Simulation summary

formula  space group  method  remark  mixing enthalpy with respect to Fd-3m In2Ge2O7 and Fd-3m Ga2Ge2O7 [meV atom⁻¹]
GaInGe2O7  Imma  rev-vdW-DF2  doubtful: it includes the strain energy of another functional's geometry  -4.164
Ga3InGe4O14  R-3m  r2SCAN+D3(BJ)  doubtful: the cell and its end members may not have kept one structure  -2.727